Computed values

[transition-state theory on PBEsol with r2SCAN+rVV10's prefactor] single Ru adatom on Mo(110) with 0.25 ML Al substituted into the top layer (remark: not checked against measurements; the added element's arrangement is assumed): rate per path of hopping in the easiest direction (25 °C) = 1.2e-05 s⁻¹, rate per path of hopping in the easiest direction (100 °C) = 0.033 s⁻¹, rate per path of hopping in the easiest direction (250 °C) = 280 s⁻¹, rate per path of hopping in the easiest direction (400 °C) = 42000 s⁻¹
[transition-state theory on r2SCAN+rVV10] amorphous Si₃N₄ film surface with NH₂ and NH site densities of 4.3 and 4.3 nm⁻², respectively, reaction [C8H17O3P]H* + RuO4 → [C8H17O3P]ORuO2(OH)* at a full inhibitor layer of octylphosphonic acid (bound by OctPO3H2 + NH2* → PC8H18O3* + NH3; 4.3 per nm²), 1.16 nm² cell, gas at 10 Pa (remark: not checked against measurements; its edge-sharing tetrahedra may be unusually reactive; one patch of a glass that a learned potential made; the slab has a lower form; with estimated vibrations): Arrhenius activation energy of the reaction from the adsorbed state (250 °C) = 0.91 eV, log10 of the prefactor of the reaction from the adsorbed state in s⁻¹ (250 °C) = 12.4, log10 of the rate constant of the reaction from the adsorbed state in s⁻¹ (250 °C) = 3.6, log10 of the reverse rate constant in s⁻¹ (250 °C) = -7.2, log10 of the reaction probability per collision (250 °C) = -8.3
[PBEsol] polar orthorhombic (Pca21) ZrO2 with Yb on 12.5% of the cation sites and compensating vacancies on 3.12% of the O sites, stress-free, one quasi-random Zr28Yb4O62 cell, uniform polarization reversal through the tetragonal structure (remark: the same calculation in r2SCAN+rVV10 missed its lab check; real films switch at far lower fields): intrinsic coercive field from the path's steepest slope (forward) = 7.7 MV/cm, intrinsic coercive field from the path's steepest slope (backward) = 8.4 MV/cm
[PBEsol on r2SCAN geometries] nickel silicide NiSi in Pnma, Cu diffusion by exchange with a vacancy, on Si's site, paired with a vacancy of Si, axes b < a < c (remark: not checked against measurements): solute-vacancy binding energy (positive if they attract) = -0.16 eV